Relaxed structures from a DFT study of V on Si's site at the Si core of the 30° Shockley partial in SiC (F-43m)

They can include metastable forms and reference structures, such as a clean host or a free molecule. Learned potentials proposed many of the starting structures, and made any amorphous part.

The defect in the perfect supercell (C288Si287V, charge -1, net moment 2 μB), relaxed in r2SCAN:
576
Lattice="16.0065 -15.0911 0 16.0065 15.0911 0 0 0 12.3218" pbc="T T T"
C 16.007 -13.205 0
Si 17.784 -12.577 0
C 12.449 -10.687 0
C 17.782 -10.691 0
Si 14.227 -10.06 0
Si 19.561 -10.062 -0.001
C 8.892 -8.172 0
C 14.226 -8.174 0
C 19.557 -8.177 0.001
Si 10.67 -7.545 0
Si 16.005 -7.546 0
C 10.67 -5.658 0
C 16.003 -5.66 0
C 21.317 -5.66 0.012
Si 7.114 -5.029 0
Si 12.449 -5.03 0
Si 17.783 -5.032 0.001
C 7.114 -3.144 0
C 12.449 -3.145 0
C 17.784 -3.145 0
C 23.118 -3.143 0.002
C 28.458 -3.143 0
Si 3.556 -2.515 0
Si 8.893 -2.515 0
Si 14.229 -2.516 0
Si 19.565 -2.517 0
C 3.557 -0.629 0
C 8.893 -0.629 0
C 14.229 -0.631 0
C 19.563 -0.629 0
C 24.891 -0.605 0.012
C 30.237 -0.627 0
Si -0.001 -0.001 0
Si 5.335 0 0
Si 10.671 0 0
Si 16.007 -0.001 0
Si 21.344 -0.001 0
C 5.335 1.885 0
C 10.672 1.884 0
C 16.007 1.885 0
C 21.342 1.888 0
C 26.677 1.893 0.001
Si 7.114 2.516 0
Si 12.45 2.514 0
Si 17.785 2.515 0
Si 23.12 2.518 0.001
Si 28.456 2.517 -0.001
C 7.113 4.398 0
C 12.451 4.396 0
C 17.786 4.401 0
C 23.119 4.405 0
Si 8.893 5.034 0
Si 14.227 5.031 0
Si 19.563 5.03 0
Si 24.898 5.032 0
C 8.893 6.914 0
C 14.23 6.915 0
C 19.564 6.917 0
Si 10.68 7.544 0.013
Si 16.005 7.546 0
Si 21.342 7.547 0
C 16.012 9.432 0
C 21.343 9.433 0
Si 12.453 10.052 0.013
Si 17.785 10.06 0
C 17.787 11.947 0
Si 14.224 12.574 0
C 10.732 9.388 0.101
Si 15.116 -12.577 1.54
C 15.115 -10.69 1.54
C 20.452 -10.69 1.54
Si 11.559 -10.06 1.54
Si 16.894 -10.061 1.54
C 11.559 -8.173 1.54
C 16.892 -8.175 1.541
C 22.23 -8.174 1.54
Si 8.003 -7.544 1.54
Si 13.337 -7.546 1.54
Si 18.672 -7.546 1.541
C 8.004 -5.658 1.54
C 13.337 -5.659 1.54
C 18.664 -5.66 1.545
C 24.008 -5.659 1.541
Si 9.781 -5.03 1.54
Si 15.116 -5.031 1.54
Si 20.443 -5.032 1.544
Si 25.799 -5.039 1.546
C 4.447 -3.144 1.54
C 9.782 -3.144 1.54
C 15.116 -3.145 1.54
C 20.449 -3.143 1.542
C 25.787 -3.143 1.541
Si 6.225 -2.514 1.54
Si 11.56 -2.515 1.54
Si 16.896 -2.517 1.54
Si 22.233 -2.517 1.538
Si 27.564 -2.52 1.536
C 0.891 -0.629 1.54
C 6.225 -0.629 1.54
C 11.561 -0.63 1.54
C 16.896 -0.63 1.54
C 22.229 -0.626 1.542
C 27.566 -0.628 1.54
Si 2.667 0 1.54
Si 8.003 0.001 1.54
Si 13.34 -0.001 1.54
Si 18.675 -0.001 1.54
Si 24.007 0.009 1.544
Si 29.343 -0.002 1.539
C 2.668 1.886 1.54
C 8.004 1.885 1.54
C 13.34 1.883 1.54
C 18.674 1.886 1.54
C 24.006 1.896 1.545
C 29.344 1.887 1.54
Si 4.446 2.516 1.54
Si 9.783 2.516 1.54
Si 15.118 2.514 1.54
Si 20.453 2.515 1.54
Si 25.786 2.517 1.541
C 9.783 4.397 1.541
C 15.119 4.399 1.54
C 20.453 4.402 1.54
C 25.787 4.405 1.541
Si 6.226 5.033 1.539
Si 11.565 5.022 1.546
Si 16.896 5.03 1.54
Si 22.23 5.032 1.54
C 16.898 6.916 1.54
C 22.231 6.919 1.54
Si 8.007 7.55 1.536
Si 13.341 7.544 1.543
Si 18.674 7.546 1.54
C 18.678 9.432 1.54
Si 15.126 10.059 1.546
Si 20.454 10.061 1.54
C 15.121 11.947 1.541
Si 16.895 12.575 1.54
C 11.57 6.894 1.552
C 13.363 9.43 1.552
C 16.006 -13.205 3.08
Si 17.784 -12.576 3.08
C 12.448 -10.689 3.08
C 17.784 -10.69 3.08
Si 14.226 -10.062 3.08
Si 19.564 -10.06 3.08
C 8.891 -8.172 3.081
C 14.226 -8.175 3.081
C 19.562 -8.175 3.08
Si 10.67 -7.545 3.08
Si 16.004 -7.546 3.081
Si 21.343 -7.544 3.079
C 10.67 -5.659 3.08
C 16.001 -5.66 3.082
C 21.338 -5.659 3.081
Si 7.114 -5.029 3.08
Si 12.448 -5.031 3.08
Si 17.78 -5.031 3.082
Si 23.122 -5.032 3.078
C 7.115 -3.143 3.08
C 12.449 -3.145 3.08
C 17.782 -3.144 3.081
C 23.119 -3.143 3.081
C 28.456 -3.145 3.08
Si 3.558 -2.514 3.081
Si 8.893 -2.515 3.08
Si 14.228 -2.517 3.08
Si 19.563 -2.516 3.081
Si 24.9 -2.517 3.078
C 3.558 -0.628 3.081
C 8.893 -0.63 3.08
C 14.229 -0.632 3.08
C 19.561 -0.628 3.081
C 24.896 -0.626 3.081
C 30.234 -0.629 3.08
Si -0.002 -0.001 3.08
Si 5.336 0.001 3.08
Si 10.672 0 3.08
Si 16.007 -0.001 3.08
Si 21.342 0 3.081
Si 26.676 -0.002 3.079
C 5.336 1.887 3.08
C 10.672 1.883 3.081
C 16.007 1.884 3.08
C 21.34 1.888 3.081
C 26.676 1.888 3.08
Si 7.115 2.517 3.08
Si 12.452 2.51 3.082
Si 17.785 2.515 3.08
Si 23.118 2.519 3.082
Si 28.454 2.514 3.08
C 7.114 4.401 3.08
C 12.455 4.391 3.084
C 17.786 4.401 3.08
C 23.118 4.406 3.082
Si 8.895 5.033 3.08
Si 14.23 5.028 3.081
Si 19.563 5.031 3.08
Si 24.897 5.032 3.081
C 8.894 6.916 3.08
C 14.234 6.912 3.083
C 19.565 6.917 3.08
Si 10.676 7.545 3.081
Si 16.009 7.545 3.081
Si 21.342 7.547 3.08
C 10.673 9.431 3.097
C 16.018 9.431 3.084
C 21.344 9.433 3.08
Si 12.452 10.056 3.081
Si 17.79 10.06 3.082
C 17.788 11.947 3.081
Si 14.226 12.573 3.08
Si 15.116 -12.577 4.621
C 15.116 -10.69 4.621
C 20.453 -10.689 4.621
Si 11.559 -10.061 4.621
Si 16.895 -10.061 4.621
C 11.558 -8.174 4.621
C 16.894 -8.175 4.621
C 22.231 -8.174 4.621
Si 8.002 -7.544 4.621
Si 13.337 -7.546 4.621
Si 18.674 -7.545 4.621
C 8.003 -5.658 4.621
C 13.335 -5.66 4.621
C 18.67 -5.659 4.621
C 24.008 -5.658 4.621
Si 9.781 -5.03 4.621
Si 15.114 -5.031 4.621
Si 20.452 -5.031 4.621
Si 25.791 -5.033 4.62
C 4.448 -3.143 4.621
C 9.782 -3.144 4.621
C 15.115 -3.145 4.621
C 20.451 -3.144 4.621
C 25.786 -3.143 4.621
Si 6.225 -2.514 4.621
Si 11.56 -2.516 4.621
Si 16.895 -2.516 4.621
Si 22.232 -2.517 4.621
Si 27.565 -2.519 4.621
C 0.89 -0.629 4.621
C 6.226 -0.628 4.621
C 11.561 -0.631 4.621
C 16.895 -0.629 4.621
C 22.229 -0.628 4.621
C 27.566 -0.629 4.621
Si 2.667 0 4.621
Si 8.004 0.001 4.621
Si 13.341 -0.004 4.621
Si 18.674 0 4.621
Si 24.009 0 4.621
Si 29.343 -0.003 4.621
C 2.668 1.887 4.621
C 8.004 1.886 4.621
C 13.342 1.879 4.621
C 18.673 1.887 4.621
C 24.007 1.889 4.621
C 29.344 1.886 4.621
Si 4.446 2.516 4.621
Si 9.783 2.516 4.621
Si 15.119 2.513 4.621
Si 20.452 2.516 4.621
Si 25.787 2.515 4.621
C 9.784 4.4 4.621
C 15.121 4.397 4.621
C 20.452 4.403 4.621
C 25.787 4.403 4.621
Si 6.226 5.033 4.621
Si 11.564 5.027 4.621
Si 16.897 5.029 4.621
Si 22.23 5.034 4.621
C 11.565 6.911 4.62
C 16.901 6.915 4.621
C 22.231 6.92 4.621
Si 8.006 7.548 4.621
Si 13.342 7.543 4.621
Si 18.676 7.546 4.621
C 13.346 9.429 4.621
C 18.682 9.432 4.621
Si 15.121 10.058 4.621
Si 20.456 10.062 4.621
C 15.119 11.946 4.621
Si 16.895 12.575 4.621
C 10.672 9.431 6.144
C 16.006 -13.205 6.161
Si 17.784 -12.576 6.161
C 12.448 -10.689 6.161
C 17.784 -10.69 6.161
Si 14.226 -10.062 6.161
Si 19.564 -10.06 6.161
C 8.891 -8.172 6.161
C 14.225 -8.175 6.16
C 19.562 -8.175 6.161
Si 10.67 -7.545 6.161
Si 16.004 -7.546 6.16
Si 21.343 -7.544 6.162
C 10.67 -5.659 6.161
C 16.001 -5.66 6.159
C 21.338 -5.659 6.16
Si 7.114 -5.029 6.161
Si 12.448 -5.031 6.161
Si 17.78 -5.031 6.159
Si 23.122 -5.032 6.164
C 7.115 -3.143 6.161
C 12.449 -3.145 6.161
C 17.782 -3.144 6.16
C 23.119 -3.143 6.161
C 28.456 -3.145 6.161
Si 3.558 -2.515 6.161
Si 8.893 -2.515 6.161
Si 14.228 -2.517 6.161
Si 19.563 -2.516 6.161
Si 24.9 -2.517 6.164
C 3.558 -0.628 6.161
C 8.893 -0.63 6.161
C 14.229 -0.632 6.161
C 19.561 -0.628 6.16
C 24.896 -0.626 6.16
C 30.234 -0.629 6.161
Si -0.002 -0.001 6.161
Si 5.336 0.001 6.161
Si 10.672 0 6.161
Si 16.007 -0.001 6.161
Si 21.342 0 6.161
Si 26.676 -0.002 6.162
C 5.336 1.887 6.161
C 10.672 1.884 6.16
C 16.007 1.884 6.161
C 21.34 1.888 6.16
C 26.676 1.888 6.161
Si 7.115 2.517 6.161
Si 12.452 2.51 6.159
Si 17.785 2.515 6.161
Si 23.118 2.519 6.159
Si 28.454 2.514 6.161
C 7.114 4.401 6.161
C 12.455 4.391 6.157
C 17.786 4.401 6.161
C 23.118 4.406 6.16
Si 8.895 5.033 6.162
Si 14.23 5.028 6.16
Si 19.563 5.031 6.161
Si 24.897 5.032 6.16
C 8.894 6.916 6.161
C 14.234 6.912 6.159
C 19.565 6.917 6.161
Si 10.676 7.545 6.16
Si 16.009 7.545 6.16
Si 21.342 7.547 6.161
C 16.018 9.431 6.157
C 21.344 9.433 6.161
Si 12.452 10.056 6.16
Si 17.79 10.06 6.159
C 17.788 11.947 6.16
Si 14.226 12.573 6.162
Si 15.116 -12.577 7.701
C 15.115 -10.69 7.701
C 20.452 -10.69 7.701
Si 11.559 -10.06 7.701
Si 16.894 -10.061 7.701
C 11.559 -8.173 7.701
C 16.892 -8.175 7.7
C 22.23 -8.175 7.702
Si 8.003 -7.544 7.701
Si 13.337 -7.546 7.701
Si 18.671 -7.546 7.701
C 8.004 -5.658 7.701
C 13.337 -5.659 7.701
C 18.663 -5.66 7.697
C 24.008 -5.659 7.701
Si 9.781 -5.03 7.701
Si 15.116 -5.031 7.701
Si 20.443 -5.032 7.697
Si 25.799 -5.038 7.695
C 4.447 -3.144 7.701
C 9.782 -3.144 7.701
C 15.116 -3.145 7.701
C 20.449 -3.143 7.699
C 25.787 -3.143 7.701
Si 6.225 -2.514 7.701
Si 11.56 -2.515 7.701
Si 16.896 -2.517 7.701
Si 22.233 -2.517 7.704
Si 27.563 -2.52 7.705
C 0.891 -0.629 7.701
C 6.225 -0.629 7.701
C 11.561 -0.63 7.701
C 16.896 -0.63 7.701
C 22.229 -0.626 7.699
C 27.566 -0.628 7.702
Si 2.667 0 7.701
Si 8.003 0.001 7.701
Si 13.34 -0.001 7.701
Si 18.675 -0.001 7.702
Si 24.007 0.009 7.697
Si 29.343 -0.002 7.702
C 2.668 1.886 7.701
C 8.003 1.885 7.701
C 13.34 1.883 7.701
C 18.674 1.886 7.701
C 24.006 1.896 7.697
C 29.344 1.887 7.701
Si 4.446 2.516 7.701
Si 9.783 2.515 7.701
Si 15.118 2.514 7.702
Si 20.453 2.515 7.701
Si 25.786 2.517 7.701
C 9.783 4.397 7.7
C 15.119 4.399 7.701
C 20.453 4.402 7.701
C 25.787 4.405 7.7
Si 6.226 5.033 7.702
Si 11.565 5.022 7.696
Si 16.896 5.03 7.701
Si 22.231 5.032 7.701
C 11.57 6.894 7.689
C 16.898 6.916 7.701
C 22.231 6.919 7.701
Si 8.006 7.55 7.705
Si 13.341 7.544 7.698
Si 18.674 7.546 7.701
C 13.363 9.43 7.689
C 18.678 9.432 7.701
Si 15.126 10.059 7.696
Si 20.454 10.061 7.701
C 15.121 11.947 7.7
Si 16.895 12.575 7.701
C 10.733 9.388 9.139
C 16.006 -13.205 9.241
Si 17.784 -12.577 9.241
C 12.449 -10.687 9.241
C 17.783 -10.691 9.241
Si 14.227 -10.06 9.241
Si 19.561 -10.062 9.242
C 8.892 -8.172 9.241
C 14.226 -8.174 9.241
C 19.557 -8.177 9.24
Si 10.67 -7.545 9.241
Si 16.005 -7.546 9.241
Si 21.338 -7.546 9.242
C 10.67 -5.658 9.241
C 16.003 -5.66 9.241
C 21.317 -5.66 9.229
Si 7.114 -5.029 9.241
Si 12.449 -5.03 9.241
Si 17.782 -5.032 9.241
Si 23.106 -5.038 9.247
C 7.114 -3.144 9.241
C 12.449 -3.145 9.241
C 17.784 -3.145 9.241
C 23.118 -3.143 9.24
C 28.458 -3.143 9.241
Si 3.556 -2.515 9.241
Si 8.893 -2.515 9.241
Si 14.229 -2.516 9.241
Si 19.565 -2.517 9.242
Si 24.901 -2.499 9.246
C 3.557 -0.629 9.241
C 8.893 -0.629 9.241
C 14.229 -0.631 9.242
C 19.563 -0.629 9.241
C 24.891 -0.605 9.229
C 30.237 -0.627 9.241
Si -0.001 -0.001 9.241
Si 5.335 0 9.241
Si 10.671 0 9.241
Si 16.007 -0.001 9.242
Si 21.344 -0.001 9.242
Si 26.676 0.004 9.242
C 5.335 1.885 9.241
C 10.672 1.884 9.241
C 16.007 1.885 9.242
C 21.342 1.888 9.241
C 26.677 1.893 9.24
Si 7.114 2.516 9.241
Si 12.451 2.514 9.242
Si 17.785 2.515 9.242
Si 23.12 2.518 9.241
Si 28.455 2.517 9.242
C 7.113 4.398 9.241
C 12.451 4.396 9.241
C 17.786 4.401 9.242
C 23.119 4.405 9.241
Si 8.893 5.034 9.242
Si 14.227 5.031 9.241
Si 19.563 5.03 9.242
Si 24.898 5.032 9.241
C 8.892 6.914 9.241
C 14.23 6.915 9.241
C 19.564 6.917 9.242
Si 10.68 7.544 9.228
Si 16.005 7.546 9.241
Si 21.342 7.547 9.241
C 16.012 9.432 9.241
C 21.343 9.433 9.242
Si 12.454 10.052 9.228
Si 17.785 10.06 9.242
C 17.787 11.947 9.241
Si 14.224 12.574 9.242
Si 15.118 -12.573 10.782
C 15.117 -10.687 10.781
C 20.446 -10.698 10.782
Si 11.559 -10.06 10.781
Si 16.895 -10.06 10.781
C 11.559 -8.173 10.781
C 16.892 -8.175 10.781
C 22.214 -8.196 10.781
Si 8.003 -7.544 10.781
Si 13.338 -7.545 10.781
Si 18.672 -7.546 10.781
Si 23.993 -7.546 10.782
C 8.003 -5.658 10.781
C 13.337 -5.659 10.781
C 18.667 -5.66 10.781
C 23.886 -5.703 10.782
Si 9.781 -5.03 10.781
Si 15.116 -5.031 10.781
Si 20.449 -5.034 10.782
V 25.79 -5.031 10.779
C 4.447 -3.144 10.781
C 9.782 -3.144 10.781
C 15.117 -3.145 10.781
C 20.451 -3.145 10.782
C 25.787 -3.013 10.782
Si 6.225 -2.515 10.781
Si 11.56 -2.515 10.781
Si 16.897 -2.517 10.781
Si 22.236 -2.519 10.781
Si 27.561 -2.5 10.782
C 0.889 -0.63 10.782
C 6.225 -0.629 10.781
C 11.561 -0.63 10.781
C 16.896 -0.63 10.782
C 22.231 -0.628 10.781
C 27.581 -0.606 10.781
Si 2.666 -0.002 10.781
Si 8.003 0.001 10.782
Si 13.34 -0.001 10.781
Si 18.676 -0.001 10.781
Si 24.011 0.004 10.781
Si 29.349 0.008 10.781
C 2.666 1.883 10.781
C 8.003 1.885 10.781
C 13.34 1.883 10.781
C 18.675 1.886 10.782
C 24.008 1.894 10.781
C 29.35 1.895 10.782
Si 4.443 2.512 10.782
Si 9.782 2.517 10.781
Si 15.118 2.515 10.781
Si 20.453 2.515 10.782
Si 25.787 2.518 10.781
C 9.782 4.399 10.781
C 15.118 4.4 10.781
C 20.453 4.402 10.782
C 25.787 4.405 10.781
Si 6.218 5.024 10.781
Si 11.561 5.033 10.782
Si 16.895 5.031 10.782
Si 22.231 5.032 10.781
C 11.562 6.912 10.782
C 16.897 6.916 10.782
C 22.231 6.919 10.781
Si 13.334 7.548 10.782
Si 18.674 7.546 10.781
C 13.343 9.431 10.782
C 18.677 9.432 10.782
Si 15.115 10.059 10.782
Si 20.453 10.061 10.782
C 15.119 11.947 10.782
Si 16.893 12.574 10.782
Si 21.338 -7.546 12.321
Si 23.106 -5.038 12.317
Si 24.901 -2.499 12.317
Si 26.676 0.004 12.321
